{"compound": "BiSbSe2Te", "system": "substitutional phosphorus impurity at the selenium site (P_Se) (next to 1 Bi and 2 Sb) in a sheet, substitution level 1/8", "method": "RPBE+D3", "WF [eV]": 5.38}
{"compound": "Ge", "space_group": "P63/mmc", "system": "(0001) facet, 7.4 Å thick", "method": "GGA-PBEsol", "WF [eV]": 3.85, "lab value": "Ge (Fd-3m): work function = 4.5 eV (contact potential)"}